{"compound": "CdRbAs3O6", "space_group": "Ama2, #40", "method": "r2SCAN meta-GGA", "volume [Å³ per atom]": 18.2}
{"compound": "Tl2BaSnSe4", "space_group": "I-42m", "method": "r2SCAN meta-GGA", "remark": "without LO-TO splitting", "highest zone-center phonon [cm⁻¹]": 216}
{"compound": "CaKF3", "space_group": "I4/mcm, #140", "system": "temperature: 300", "method": "PET-OMAD, anharmonic (SCPH), static frequency at 300 K (on a structure that the potential relaxed and DFT didn't)", "static frequency of the lowest optical mode at Γ at 300 K by SCPH in a learned potential [cm⁻¹]": -30}
{"compound": "Y2SbO2", "space_group": "I4/mmm", "method": "r2SCAN+rVV10, from the optical spectrum", "plasma energy of the free electrons [eV]": 4.80}
{"compound": "SnCdMgLi", "space_group": "F-43m, #216", "method": "DFT (PBEsol)", "formation energy [eV per atom]": -0.23}
{"compound": "Re2Al3Ge", "space_group": "P4mm", "method": "DFT (PBE)", "magnetic moment [μB per atom]": 0.00}
{"compound": "Pd3Ba8", "space_group": "R-3, #148", "method": "r2SCAN meta-GGA", "formation energy [eV per atom]": -0.33}
{"compound": "Pt2Li3H3", "space_group": "I4/mmm, #139", "method": "DFT (PBEsol)", "density [g/cm³]": 8.98, "states at Fermi level [per eV per atom]": 0.21}
{"compound": "cubic KBH4", "space_group": "F-43m, #216", "method": "r2SCAN+rVV10", "density [g/cm³]": 1.27, "energy above competing phases [meV/atom]": 7, "cohesive energy [eV/atom]": 3.22, "lab value": "density 1.178 g/cm³ (cubic)"}
{"compound": "MoMgBa2O6", "space_group": "Fm-3m, #225", "method": "HSE06 hybrid DFT", "volume [Å³ per atom]": 13.2}
{"compound": "chalcopyrite ZnGeAs2", "method": "r2SCAN+rVV10", "calculated band gap [eV]": 0.67, "lab value": "band gap 1.15 eV (chalcopyrite, at Γ)"}
{"compound": "VCrSi4", "space_group": "F222", "method": "r2SCAN meta-GGA", "density [g/cm³]": 4.92, "energy above competing phases [meV/atom]": 51, "cohesive energy [eV/atom]": 4.79, "states at Fermi level [per eV per atom]": 0.17}
{"compound": "IrSr2H5", "space_group": "I4mm, #107", "method": "r2SCAN meta-GGA", "density [g/cm³]": 5.57, "energy above competing phases [meV/atom]": -49, "cohesive energy [eV/atom]": 3.50, "lab value": "IrSr2H5 (fluorite-type metal lattice, Fm-3m): density 5.46 g/cm³"}
{"compound": "olivine-type Mg2GeS4", "system": "temperature: 300", "method": "Boltzmann equation in PET-MAD, on a structure that the potential relaxed and DFT didn't", "share of the lattice thermal conductivity that is tunnelling between modes at 300 K by the Boltzmann equation in a learned potential [%]": 8, "share of the heat-carrying phonons' scattering that is by four-phonon collisions at 300 K by the Boltzmann equation in a learned potential [%]": 5, "free path beyond which half of the heat is carried at 300 K by the Boltzmann equation in a learned potential [nm]": 36.2}
{"compound": "Cd3IBr5", "space_group": "Pmn21", "method": "HSE06+D3", "formation energy [eV per atom]": -0.91}
{"compound": "Sn2Ti6B", "space_group": "P-62m, #189", "method": "r2SCAN meta-GGA", "volume [Å³ per atom]": 16.8}
{"compound": "Rh2CsP2", "space_group": "I4/mmm, #139", "method": "phonons alone in r2SCAN, at 300 K", "mean free path of electrons at 300 K [nm]": 13.6}
{"compound": "LaOI", "space_group": "P4/nmm, #129", "method": "rev-vdW-DF2", "formation energy [eV per atom]": -2.92}
{"compound": "Y4BCF", "space_group": "R-3m, #166", "method": "DFT (PBEsol)", "volume [Å³ per atom]": 19.2}
{"compound": "K2Si2O5", "space_group": "C2/c, #15", "method": "r2SCAN meta-GGA", "formation energy [eV per atom]": -2.64, "lab value": "K2Si2O5 (phase not stated): formation enthalpy -593.5 kcal/mol (298 K, crystalline, from the elements)"}
{"compound": "perovskite ScSmO3", "method": "r2SCAN meta-GGA", "electronic permittivity": 4.47, "lowest optical vibration at Γ [cm⁻¹]": 88, "highest vibration at Γ, with the longitudinal shift [cm⁻¹]": 676, "mean frequency of the polar vibrations [cm⁻¹]": 197}
{"compound": "In2CdSe4", "space_group": "P2/m, #10", "method": "HSE06 hybrid DFT", "calculated band gap [eV]": 0.00, "lab value": "In2CdSe4 (α, P-42m): band gap 1.55 eV (indirect, photoconductivity)"}
{"compound": "Na2Si3O7", "space_group": "Cmc2_1, #36", "system": "gap: G0W0", "method": "the Bethe-Salpeter equation (on r2SCAN's bands, from G0W0's gap)", "calculated photon energy of the first bright exciton (counted from G0W0's gap) [eV]": 7.36}
{"compound": "InAuBa2O5", "space_group": "P4/mmm, #123", "method": "r2SCAN+rVV10 with independent particles and HSE06's gap, at long wavelengths", "long-wave birefringence by independent particles": 0.234, "long-wave refractive index by independent particles": 2.17}